Calculated properties

Ag2 Mg1 S4 Sn1 (space group P-42m)
functional: PET-OMAD-S (machine-learned potential)
bulk elastic modulus: 58 GPa

As3 Ga2 In2 Sb1 (space group Cmm2)
functional: PET-OMat-S (machine-learned potential)
bulk elastic modulus: 49 GPa

Au1 Fe4 Hf1 (space group F-43m)
functional: MACE-MPA-0 (machine-learned potential)
bulk elastic modulus: 176 GPa

Bi1 Lu1 Sc1 Te1 (space group P1)
functional: PET-OMAD-S (machine-learned potential)
bulk elastic modulus: 56 GPa

In2 Sc3 Te6 Tl1 (space group C2/m)
functional: DFT-HSE06
bulk elastic modulus: 34 GPa

Al1 Cu2 Sr1 (space group P6_3/mmc)
functional: PET-OMat-S (machine-learned potential)
bulk elastic modulus: 52 GPa

Be1 Cd2 Hg1 Se4 (space group Pmm2)
functional: PET-OMAD-S+D3(BJ) (machine-learned potential)
bulk elastic modulus: 59 GPa

Al1 W5 (space group P4/mmm)
functional: PET-OMat-S (machine-learned potential)
bulk elastic modulus: 252 GPa

Fr2Mn2Br5Cl (space group Amm2)
functional: DFT-PBEsol
remark: not the ground state
bulk elastic modulus: 15 GPa

Ga2 In3 Sb5 (space group I-4m2)
functional: PET-OMAD-S (machine-learned potential)
bulk elastic modulus: 44 GPa

As1 Mo1 P1 Ta1 (space group Imm2)
functional: PET-OMat-S (machine-learned potential)
bulk elastic modulus: 189 GPa

Cd2 Hg1 Se4 Zn1 (space group P-4m2)
functional: PET-OMAD-S (machine-learned potential)
bulk elastic modulus: 53 GPa

Ag1 Ga2 P1 Te2 (space group I-4m2)
functional: DFT-PBEsol
bulk elastic modulus: 58 GPa

K1 Na1 O4 Se1 (space group I-4)
functional: DFT-PBEsol
bulk elastic modulus: 24 GPa

Al1 Bi2 Ga2 In1 P2 (space group Amm2)
functional: DFT-HSE06
bulk elastic modulus: 57 GPa

Cu2 Se1 Sn1 Te3 Zn1 (space group Cm)
functional: MACE-MPA-0 (machine-learned potential)
bulk elastic modulus: 45 GPa

Ta5Mo3 (space group P4/mmm)
functional: MACE-MPA-0 (machine-learned potential)
bulk elastic modulus: 251 GPa

Se1 Te3 Zn4 (space group I-42m)
functional: PET-OMAD-S (machine-learned potential)
bulk elastic modulus: 52 GPa

ZrSbSe (space group Immm)
functional: DFT-PBEsol
bulk elastic modulus: 88 GPa

Ag1 Ca1 Si2 Zn1 (space group I-4m2)
functional: DFT-PBEsol
bulk elastic modulus: 84 GPa

Mg1 Se3 Te1 Zn3 (space group Cm)
functional: MACE-MPA-0 (machine-learned potential)
bulk elastic modulus: 47 GPa

Ba2 Ga1 Si1 Zn2 (space group P-6m2)
functional: DFT-PBEsol
bulk elastic modulus: 43 GPa

Cl5 Sb1 Sr4 (space group Immm)
functional: PET-OMat-S (machine-learned potential)
bulk elastic modulus: 25 GPa

Cd2HgSSe2 (space group Cmc21)
functional: DFT-PBEsol
bulk elastic modulus: 54 GPa

ruthenium monosilicide (space group R-3m)
functional: PET-OMAD-S (machine-learned potential)
bulk elastic modulus: 250 GPa

WMo3N4 (space group Pmm2)
functional: MACE-MPA-0 (machine-learned potential)
bulk elastic modulus: 426 GPa

Cs2MgI2Br2 (space group I4/mmm)
functional: DFT-PBEsol
bulk elastic modulus: 15 GPa

As3 Bi1 Ga1 In3 (space group R3m)
functional: PET-OMat-S (machine-learned potential)
bulk elastic modulus: 44 GPa

B2 N1 P1 (space group P-4m2)
functional: PET-OMat-S (machine-learned potential)
bulk elastic modulus: 225 GPa

MgYSc2O (space group P4/mmm)
functional: MACE-MPA-0 (machine-learned potential)
bulk elastic modulus: 85 GPa

Al1 Mg1 Pt2 (space group P4/mmm)
functional: HISS
bulk elastic modulus: 163 GPa

Cd3 Hg2 S1 Te4 (space group R3m)
functional: PET-OMAD-S+D3(BJ) (machine-learned potential)
bulk elastic modulus: 48 GPa